First-principles data

ωB97M-V//ωB97X-D3(BJ) gives gaseous Bi(SH)2⁺ (cation of: bis(sulfanyl)bismuth) a 2S+1 (ground state) of 1.

HSE06 on r2SCAN geometries predicts that an O atom (bonded to 4 Zn at 1.95 to 2.10 Å) in amorphous ternary oxide containing indium and zinc in a mole ratio of 1 to 5 (pristine, quenched model 2) (remark: such values missed their lab check; a learned potential made the glass) has a ¹⁷O quadrupole coupling C_Q (eQV_zz/h) of -1.71 MHz.

HISS gives an O vacancy with 2 Y substituting for 2 neighboring Hf near the a-HfO$_{2}$/a-In$_{2}$O$_{3}$ interface (0.0 Å from interface 1 on the amorphous HfO$_{2}$ side) (remark: one site in one model; a lower structure may be missing; a hybrid's energy for a metal is a doubtful reference; not checked against measurements) a passivation reaction energy (negative if exothermic) exchanging atoms with hcp Y and hcp Hf (Fermi level at mid-gap of amorphous In2O3) of 3.77 eV.

ωB97M-V//ωB97X-D3(BJ) predicts that the gas-phase dissociative ionization e⁻ + WO2Cl2 → WO2Cl + Cl⁺ + 2 e⁻ (remark: not checked against measurements) has a 0 K thermochemical limit for the reaction of 17.53 eV.

HSE06 gives a complex of an interstitial fluorine atom and arsenic replacing silicon in 4H-SiC (lowest-energy configuration for each charge state) (remark: not checked against measurements) a lowest principal elastic dipole moment at charge 0 (positive sign: defect expands the lattice) of 13.9 eV, an intermediate eigenvalue of the elastic dipole tensor in charge state 0 (positive for lattice expansion) of 15.2 eV and a maximum eigenvalue of the elastic dipole tensor P$_{ij}$ for q = 0 (positive = expansive) of 15.8 eV.

HSE06 predicts that amorphous gallium zinc oxide (1:5 Ga:Zn) with one O replaced by F (O site, originally CN = 4 with r(O–Zn) = 1.90, 1.95, 1.99, 2.06 Å) (remark: a learned potential made the glass; not checked against measurements; one site in one model; includes a lasting rearrangement of the glass) has a (1+/1−) defect level below the bottom of the conduction band of -0.33 eV.

scalar-relativistic ωB97M-V predicts that an isolated pair of neutral K and W atoms (lowest electronic state found, relative to the separate atoms) (remark: not checked against measurements) has an interaction energy at a separation of 0.3 Å of 8082.6 eV, an interaction energy at a separation of 0.35 Å of 5399.2 eV, an interaction energy at a separation of 0.4 Å of 3717.5 eV, an interaction energy at a separation of 0.45 Å of 2606.0 eV, an interaction energy at a separation of 0.5 Å of 1868.6 eV and an interaction energy at a separation of 0.6 Å of 1031.8 eV.

PBEsol predicts that wurtzite-type Al$_{0.75}$Sc$_{0.25}$N containing O at 6.25% of anion sites and charge-balancing cation vacancies at 2.08% of cation sites (film orientation (0001), -1% biaxial strain, single quasi-random Al$_{35}$Sc$_{12}$N$_{45}$O$_{3}$ supercell, mono-domain) (remark: not checked against measurements) has an elastic constant C$_{11}$ of 307 GPa, an elastic constant C$_{12}$ of 150 GPa, an elastic constant C$_{13}$ of 121 GPa, an elastic constant C$_{33}$ of 251 GPa and an elastic constant C$_{44}$ of 87 GPa.

PBEsol gives wurtzite GaN with Sc on 41.7% of the cation sites (stress-free, one quasi-random Ga28Sc20N48 cell) (remark: not checked against measurements) a kt2 (electromechanical coupling) of 13.5 %.

HSE06 on r2SCAN+rVV10 geometries predicts that wurtzite GaN doped with 50% Sc on the cation sites ((0001) film biaxially strained by -1%, one Ga$_{24}$Sc$_{24}$N$_{48}$ SQS, P reversal in 48 f.u., lowest path found, path unconstrained) (remark: not checked against measurements) has a ferroelectric switching barrier of 70.2 meV per formula unit.

DD-RSH-CAM gives silicon replacing arsenic in zinc-blende AlAs (remark: a further charge may be stable; this method missed its lab check) a maximum stable charge state, q$_{max}$ of 0.00 e and a lowest stable net charge of -1 e.

ωB97M-V//PBE0-D3(BJ) gives the gas-phase reaction InMe2(OtBu) → InMe(OtBu) + Me (remark: not checked against measurements) a bond-breaking enthalpy at 298 K of 263.6 kJ/mol, a Gibbs free energy of reaction at 298 K and 1 bar of 218 kJ/mol, a Gibbs free energy of reaction at 500 K and 1 bar of 185 kJ/mol and a Gibbs free energy of reaction at 700 K and 1 bar of 153 kJ/mol.

ωB97M-V without VV10//ωB97X-D3(BJ) predicts that gaseous InMe2(CH2Ph) (name: (benzyl)dimethylindium) has a dipole moment μ of 0.90 D.

RPBE predicts that P segregant at the N-terminated Mo(110)/TiN(111) coincidence interface (A = 0.98 nm² per solute, coincidence lattice of 14:13 surface meshes, azimuthal rotation 0.8°, TiN strained by 0.2% and -2.7%) (remark: the same calculation in r2SCAN missed its lab check; an idealized interface, with no sites tried inside the TiN; the fracture surfaces are metastable) has a Rice-Wang strengthening energy per solute atom (positive = strengthening, negative = embrittling), solute remaining on the Mo surface of -1.86 eV.

RPBE on r2SCAN geometries predicts that Al migration by the interstitial mechanism in MoP [P-6m2] (remark: not checked against measurements) has an in-plane migration barrier, (001) plane of 1.18 eV, an activation energy for migration in three dimensions of 1.18 eV and a transition-state solution energy of Al, highest saddle, vs. elemental bulk Al of 5.73 eV.

B2GP-PLYP-D3(BJ)//ωB97X-D3(BJ) predicts that the gas-phase ion-pair formation e⁻ + ReO2(NMe2) → ReO(NMe2)⁺ + O⁻ + e⁻ (remark: not checked against measurements) has a 0 K thermochemical limit for the reaction of 13.42 eV.

HSE06 predicts that NiP$_{3}$ [Im$\bar{3}$] (structure optimized with r2SCAN) has a Sharvin conductance per unit area through the (001) plane of 0.327 ×10¹⁵ S/m², a Sharvin conductance per unit area through the (110) plane of 0.351 ×10¹⁵ S/m² and a Sharvin conductance per unit area through the (111) plane of 0.357 ×10¹⁵ S/m².

r2SCAN+rVV10 gives the reaction Si-N + NH3 → Si-NH2 + H-N of one molecule with one Si-N bond in hydrogenated silicon-rich silicon nitride (SRN, a-SiN:H, H atomic fraction 13%) represented by Si$_{52}$N$_{56}$H$_{16}$ (at one 1.75 Å bond picked for a low transition state, with the attacked Si bonded to 3 N and 1 Si, and the leaving N to 1 H and 2 Si at angles of 109° and 123° to the bond, before the molecule comes) (remark: the glass is a bond-switching model) a net atomic charge on the attacked Si (Bader) of 2.72 e and a net atomic charge of the leaving N from Bader analysis of -1.97 e.

rev-vdW-DF2//r2SCAN+rVV10 predicts that the etch step (*O)3Si(CH3) + HF(g) → (*O)3SiF + CH4(g) (HF replacing CH3) on amorphous SiO$_{2}$ functionalized with Si-CH$_{3}$ at 4.1 groups per nm² (at the Si atom initially coordinated to three O at 1.61, 1.64 and 1.66 Å and one C at 1.84 Å, breaking the 1.84 Å bond, 1.45 nm² supercell) (remark: not checked against measurements; may include the release of crowding strain; one patch of a glass that a learned potential made; one site of one small amorphous model) has a reaction energy from separated reactants to separated products of -1.55 eV, a ΔE (separated reactants → adsorbed products) of -1.66 eV and an E$_{des}$ of the gaseous product of 0.11 eV.

ωB97M-V//ωB97X-D3(BJ) gives the gas-phase dissociation SiHMeCl → SiHMe + Cl (remark: not checked against measurements) a 0 K bond dissociation energy of 3.66 eV.

transition-state theory with Eckart tunneling on ωB97M-V//ωB97X-D3(BJ) gives the gas-phase reaction Ru(C2H5)Cp(CO) + Si(OH)(CH3)(OSiH3)2 → RuH(OSi(CH3)(OSiH3)2)(C2H5)Cp(CO) (second reactant: a molecular model of a silanol beside a methyl; surface modeled: a low-k organosilicate) (remark: not checked against measurements) a base-10 logarithm of the high-pressure-limit probability of reaction per collision at 100 °C of -18.3, a base-10 logarithm of the high-pressure-limit probability of reaction per collision at 200 °C of -16.1, a base-10 logarithm of the high-pressure-limit probability of reaction per collision at 300 °C of -14.6 and a base-10 logarithm of the high-pressure-limit probability of reaction per collision at 400 °C of -13.6.

transition-state theory on r2SCAN+rVV10 predicts that the reaction SiH3CH3(g) → SiH2CH3* + H* (dissociative adsorption) at two neighbouring rebonded atoms at a step's foot (bare Si and bare Si) on clean, stepped (001) surface of silicon (2×1, SB steps, rebonded edge) (lateral cell area of 4.73 nm²) (remark: this method missed its lab check on barriers; other bonds change too; the steps were kept buckled, though a level form with spins is lower in some methods) has a log10 k$_{ads}$→TS (k in s⁻¹) at 400 °C of 10.5, a log10 k$_{ads}$→TS (k in s⁻¹) at 600 °C of 11.0, a log10 k$_{ads}$→TS (k in s⁻¹) at 800 °C of 11.2 and a log10 k$_{ads}$→TS (k in s⁻¹) at 1000 °C of 11.4.

rev-vdW-DF2 on r2SCAN+rVV10 geometries predicts that the reaction Si-O + H2O → Si-OH + H-O of one molecule with one Si-O bond in amorphous Na2Si2O5 (at one 1.57 Å bond picked for a low transition state, with the attacked Si bonded to 4 O, and the leaving O to 1 Si and 3 Na at angles of 119°, 119° and 120° to the bond) (remark: barely checked against measurements; a learned potential made the glass; other bonds change too; probably about 0.2 eV too low, to judge by coupled cluster on molecules; the search is unsure in glasses with a metal; the attacked bond doesn't fully break) has a TS energy (relative to the isolated molecule and bare glass) of 0.16 eV.

CCSD(T)//ωB97X-D3(BJ) gives the gas-phase dissociative ionization e⁻ + AlMe2(NCO) → AlMe(NCO)⁺ + CH3 + 2 e⁻ (remark: not checked against measurements) a 0 K thermochemical limit for the reaction of 10.42 eV.